DFT results

Compound, Space group, Functional, Volume [Å³/atom]
Eu₂ScSbO₆, "Fm3̄m, no. 225", r²SCAN, 13.1
CaIn₂Bi, "I4̄m2, no. 119", r²SCAN+rVV10, 27.5
Hf₃Ni₅, "Cmcm, no. 63", r²SCAN, 14.4
Ti2RuIr, P4/mmm, r²SCAN, 14.6
Hf6NbIr5, Cmmm, r²SCAN, 17.6
Cs₂RbPO₄, "Imm2, no. 44", r²SCAN, 21.7
Sc₂FeIn₈, "P4/mmm, no. 123", r²SCAN, 22.0
Ra3Co(CN)3, P63/m, r²SCAN, 22.1
MgRhAl₅, "P4/mmm, no. 123", r²SCAN, 16.8
Ba(C2H2O4)(C2O4)·2H2O, C2/c, r²SCAN+rVV10, 10.0
Cs₃SrCr₂Cl₉, "C2, no. 5", r²SCAN+U+rVV10, 28.7
NdNiSb₂, "P4/nmm, no. 129", r²SCAN, 23.6